When B on Si's site near the interface of SiO2 on the polar faces of 4H-SiC (3.7 Å into the 4H-SiC from interface 1, the Si face, (0001), of 4H-SiC against SiO2) is calculated with HSE (remark: one site in one model; shallow levels aren't counted), the lowest-formation-energy charge state with the Fermi level at the valence band edge of 4H-SiC is 0.00 e and the stable charge state for E_F at the 4H-SiC conduction band minimum is -1 e.